Computed values

Within ωB97X-D3(BJ), the product complex for the gas-phase abstraction reaction WBr5 + GeH3 → WBr4 + GeH3Br (triplet multiplicity) is found to have a W–Br distance (bond broken in the reaction) of 2.72 Å, a W-Br MBO (bond broken on reaction) of 0.40, a Ge-Br internuclear distance for the bond formed in going from reactants to products of 2.35 Å and a Mayer bond order for the germanium–bromine bond established in the course of the reaction of 0.85.
Within ωB97X-D3(BJ), the first-order saddle point on the gas-phase ligand-exchange pathway from WBr5 + SiH2Cl2 to WHBr4 + SiHBrCl2 (S = 1/2 pathway) is found to have a length of the W-Br bond being cleaved of 2.67 Å, a W-Br Mayer bond order (breaking bond) of 0.52, a length of the Si-H bond being cleaved of 1.73 Å, a Si-H Mayer bond order (breaking bond) of 0.36, a W···H separation in the nascent bond of 1.76 Å and a Mayer bond order between the bond-forming W and H atoms of 0.53.